We ran HSE06 on Zr incorporated on the La sublattice in La4SiO8 (Pnma, #62) (crystallographic site 4c, frac. coords. [0.01, 0.25, 0.01]) and found that its transition level ε(0/+) measured from the VBM is 4.81 eV, its transition level ε(0/+) measured down from the CBM is 0.89 eV, its transition level ε(-/0) measured from the VBM is 4.96 eV, its transition level ε(-/0) measured down from the CBM is 0.74 eV, its transition level ε(2-/-) measured from the VBM is 5.35 eV and its transition level ε(2-/-) measured down from the CBM is 0.35 eV.

When S vacancy in Mg2HgCdS4 (I-42m) is calculated with HSE06 (remark: further charges may be stable), the transition level ε(0/2+) measured from the VBM is 1.41 eV and the transition level ε(0/2+) measured down from the CBM is 1.18 eV.

We ran r²SCAN with HSE06 band edges on F incorporated on the O sublattice in PbAs2O6 (P-31m, #162) and found that its transition level ε(-/+) measured from the VBM is 2.77 eV and its transition level ε(-/+) measured down from the CBM is 1.09 eV.

When vanadium incorporated on the Ge sublattice in Ca2GeSiN4 (I-4, #82) is calculated with HSE06, the transition level ε(0/+) measured from the VBM is 2.50 eV, the transition level ε(0/+) measured down from the CBM is 2.51 eV, the transition level ε(-/0) measured from the VBM is 3.15 eV, the transition level ε(-/0) measured down from the CBM is 1.85 eV, the transition level ε(2-/-) measured from the VBM is 4.53 eV and the transition level ε(2-/-) measured down from the CBM is 0.48 eV.

When a vacancy of F next to a vacancy of F in CaF2 (Fm-3m) is calculated with HSE06 (remark: at or just beyond a band edge in HSE06), the transition level ε(2-/-) measured from the VBM is 9.58 eV and the transition level ε(2-/-) measured down from the CBM is -0.12 eV.

When N incorporated on the Si sublattice in Ca3SiO (Imma, #74) is calculated with r²SCAN with HSE06 band edges, the transition level ε(0/+) measured from the VBM is 0.46 eV and the transition level ε(0/+) measured down from the CBM is 0.13 eV.

We ran r²SCAN+rVV10 with HSE06 band edges on a Sn monovacancy in Ag2HgSnS4 (I-42m, #121) (remark: further charges may be stable) and found that its transition level ε(0/2+) measured from the VBM is 0.58 eV and its transition level ε(0/2+) measured down from the CBM is 0.37 eV.

When vanadium incorporated on the Si sublattice in Ba2SiSe4 (P21/m, #11) is calculated with r²SCAN+rVV10 with HSE06 band edges, the transition level ε(0/+) measured from the VBM is 1.20 eV, the transition level ε(0/+) measured down from the CBM is 2.05 eV, the transition level ε(-/0) measured from the VBM is 1.71 eV, the transition level ε(-/0) measured down from the CBM is 1.54 eV, the transition level ε(2-/-) measured from the VBM is 2.98 eV and the transition level ε(2-/-) measured down from the CBM is 0.27 eV.

When Ni on Cu's site in Cu2CdGeSe2S2 (Fmm2) is calculated with r²SCAN with HSE06 band edges, the transition level ε(0/+) measured from the VBM is 0.69 eV and the transition level ε(0/+) measured down from the CBM is 0.52 eV.

When Rh incorporated on the Si sublattice in α-Si3N4 (P31c, #159) (crystallographic site 6c, frac. coords. [0.08, 0.51, 0]) is calculated with HSE06, the transition level ε(0/+) measured from the VBM is 1.51 eV, the transition level ε(0/+) measured down from the CBM is 4.62 eV, the transition level ε(-/0) measured from the VBM is 2.61 eV, the transition level ε(-/0) measured down from the CBM is 3.52 eV, the transition level ε(2-/-) measured from the VBM is 3.93 eV and the transition level ε(2-/-) measured down from the CBM is 2.21 eV.

When Mg incorporated on the In sublattice in In3AlAs4 (P-43m, #215) is calculated with HSE06, the transition level ε(-/0) measured from the VBM is 0.04 eV and the transition level ε(-/0) measured down from the CBM is 0.99 eV.

We ran DD-RSH-CAM on N on S's site in Cu2CdGeSe3S (Cm) and found that its transition level ε(-/0) measured from the VBM is 0.85 eV and its transition level ε(-/0) measured down from the CBM is 0.55 eV.

We ran r²SCAN+rVV10 with HSE06 band edges on Li on Mg's site in MgCd3Te4 (P-43m) (remark: further charges may be stable) and found that its transition level ε(-/0) measured from the VBM is 0.13 eV and its transition level ε(-/0) measured down from the CBM is 1.87 eV.

We ran r²SCAN with HSE06 band edges on O on P's site in Hg2Ge2AsP3 (C2) (site 4c at 0.25 0.24 0.28) and found that its transition level ε(0/+) measured from the VBM is 0.49 eV and its transition level ε(0/+) measured down from the CBM is 0.00 eV.

When the H interstitial in MgHgSe2 (P3m1, #156) is calculated with DD-RSH-CAM, the transition level ε(0/+) measured from the VBM is 1.62 eV and the transition level ε(0/+) measured down from the CBM is 0.00 eV.

When an I monovacancy in antiperovskite K3OI is calculated with HSE06, the transition level ε(0/+) measured from the VBM is 1.13 eV, the transition level ε(0/+) measured down from the CBM is 1.24 eV, the transition level ε(-/0) measured from the VBM is 2.12 eV and the transition level ε(-/0) measured down from the CBM is 0.25 eV.